DFT results

Formula & Space group & Case & Method & Largest principal refractive index at 450 nm \\
\hline
yttrium indium oxide (YInO3) & Ibca & - & r²SCAN with the gap of HSE06, with independent particles & 2.02 \\
SrAlSiN3 & P21 & - & r²SCAN with the gap of HSE06, with independent particles & 2.20 \\
calcium tin oxide (CaSnO3) & I4/mcm & - & r²SCAN with the gap of HSE06, with independent particles & 1.98 \\
double perovskite calcium magnesium tungstate & - & - & r²SCAN with the gap of HSE06, with independent particles & 2.16 \\
LiSnCl3 & R3c & - & r²SCAN with the gap of HSE06, with independent particles & 2.00 \\
Sr5Nb4O15 & P-3c1 & - & r²SCAN with the gap of HSE06, with independent particles & 2.22 \\
cubic SrSnO3 & Pm-3m & - & r²SCAN with the gap of HSE06, with independent particles & 1.96 \\
Bi2InTaO7 & Imma & - & r²SCAN with the gap of HSE06, with independent particles & 2.62 \\
BaLaGaO4 & Cmc21 & - & r²SCAN with the gap of HSE06, with independent particles & 2.09 \\
RaYInO4 & Pca21 & - & r²SCAN with the gap of HSE06, with independent particles & 2.09 \\
Mg2WO5 & Cmcm & - & r²SCAN with the gap of HSE06, with independent particles & 2.15 \\
CsNbB2O6 & Pmn21 & - & r²SCAN with the gap of HSE06, with independent particles & 1.85 \\
CsSnS3 & P-1 & gap: G0W0, wavelength: 450, height: 90 & r²SCAN with the gap of G0W0 from r²SCAN, with independent particles & 2.29 \\
NaLaMgWO6 & C2/m & - & r²SCAN with the gap of HSE06, with independent particles & 2.16 \\
Y3Sb5O12 & I-43m & - & r²SCAN with the gap of HSE06, with independent particles & 2.26 \\
scandium niobate (ScNbO4) & Cmmm & - & r²SCAN with the gap of HSE06, with independent particles & 2.46 \\